Q: What does r2SCAN meta-GGA give for K3BrF6 (#14)?
A: The effective mass of electrons along the crystallographic b axis is 23 m_0 and the me* at 2° from a is 25 m_0.

Task: estimate the r2SCAN meta-GGA result for Ba3CuTa2O9 (#12) (remark: elastically unstable).
Answer: elastic stiffness constant C46 67.5 GPa

Q: What does r2SCAN+U+rVV10 give for Tl3WI2Br6 (#2)?
A: The E_f is -0.61 eV per atom.

Q: What does r2SCAN+U+rVV10 give for Cs3CoCl5 (I4/mcm)?
A: The convex hull distance ΔE_hull is 0.0 meV/atom and the calculated density is 3.54 g/cc.

Task: estimate the r2SCAN meta-GGA result for Ti3SiC (#62).
Answer: orbital-resolved DOS at EF for Ti 3d (eV⁻¹ per Ti atom) 0.78, orbital-resolved DOS at EF for Si 3p (eV⁻¹ per Si atom) 0.12 and orbital-resolved DOS at EF for C 2p (eV⁻¹ per C atom) 0.073

Task: estimate the r2SCAN+rVV10 result for NaTlIn2Cl4 (#10).
Answer: DOS effective mass md* of the conduction band 0.51 m_0, effective density of states in the conduction band at 300 K 9.1e+18 per cm³, energy separation to the next conduction band 0.14 eV, effective mass of holes 0.40 m_0, valence band DOS mass 0.42 m_0 and valence band effective density of states Nv at 300 K 6.7e+18 per cm³

Q: What does r2SCAN+rVV10 give for C30H46 (#2)?
A: The shear modulus is 6.4 GPa, the Young's modulus of elasticity is 16.4 GPa, the Poisson's ratio is 0.27, the calculated density is 1.17 g/cc, the bulk modulus B is 11.2 GPa and the universal anisotropy is 2.9.

Task: estimate the r2SCAN meta-GGA result for La4Ni3Si (#25).
Answer: V/N 23.3 Å³ per atom